amorphous Ga-Zn oxide (Ga:Zn = 5:1), Ga atom (bonded to 5 O; 3.70 Å from the defect) at interstitial H (charge +1; as a hydroxyl; nearest metals Ga at 2.4 Å, Ga at 2.5 Å, Ga at 2.7 Å, Ga at 3.1 Å and Ga at 3.4 Å) by DFT (r2SCAN) (remark: such values missed their lab check; a learned potential made the glass; includes a lasting rearrangement of the glass) -> ⁷¹Ga quadrupole coupling constant (C_Q) -10.4 MHz, electric-field-gradient (EFG) asymmetry η 0.70
amorphous indium-gallium oxide (1:5 In:Ga), Ga atom (bonded to 4 O at 1.85 to 1.89 Å) (the 3rd highest in coupling of 3 such), no defects, quench #7 by DFT (r2SCAN) (remark: such values missed their lab check; a learned potential made the glass) -> ⁷¹Ga quadrupole coupling constant (C_Q) 9.7 MHz, electric-field-gradient (EFG) asymmetry η 0.26